Calculated properties

DFT-HSE06 gives B on Mg's site next to Na on Mg's site in MgO (Fm-3m) (charge +1, spin 1/2, about C1 symmetry, nucleus: Mg with 6 O at 2.05 to 2.15 Å, 2.15 Å from the atom with the most spin) (remark: the isotropic part lacks core polarization) a ²⁵Mg Fermi contact term a_iso of 1.96 MHz and a b(²⁵Mg) = (A∥ − a)/2 of -0.27 MHz.